First-principles data

Ta2Ru3Zn2(001) surface (space group I4/mmm, tetragonal) was studied in r2SCAN, where its surface energy equals 1.3 J/m². WRh3 (space group P63/mmc) was studied in r2SCAN, where its density equals 14.56 g/cm³, its energy above competing phases equals -47 meV/atom, its cohesive energy equals 6.35 eV/atom and its states at Fermi level equals 0.77 per eV per atom. Within r2SCAN+rVV10, CaMg4Se4S (space group I4/m, tetragonal) is found to have a binding energy of a hydrogen-like donor of 21.8 meV, an orbital radius of a hydrogen-like donor of 18.8 Å and a static permittivity that screens a point charge of 17.3. Within r2SCAN+rVV10, MgCd3Te4 (space group P-43m) is found to have a shear modulus of 13 GPa and a Young's modulus of 36 GPa.